Computed values

freestanding (101)-oriented Hf0.5Zr0.5O2 thin film 8 cation layers thick, cut from the ferroelectric orthorhombic Pca2_1 phase, 3 H2O adsorbed for every 37 Å² of each face, alternately stacked Hf and Zr planes, polar direction parallel to c by r²SCAN+rVV10 (remark: not checked against measurements) → bulk energy of the parent phase with respect to monoclinic P21/c bulk 38.7 meV per cation
a free-standing (001) film of 6 cation layers cut from polar orthorhombic (Pca21) ZrO2, polar axis c, with 1 NH3 taken up on each face per 27 Å² cell, faces named by its polarization as cut by LDA on r²SCAN+rVV10 geometries (remark: not checked against measurements) → bulk energy of the parent phase with respect to monoclinic P21/c bulk 40.1 meV per cation
unsupported (001) nanosheet comprising 6 cationic layers of t-HfO2 (P42/nmc), indexed with a = 3.6 Å, b = 3.6 Å, c = 5.2 Å, coverage of 3 H2O per 25 Å² on each surface by r²SCAN on r²SCAN+rVV10 geometries (remark: not checked against measurements) → bulk energy of the parent phase with respect to monoclinic P21/c bulk 147.5 meV per cation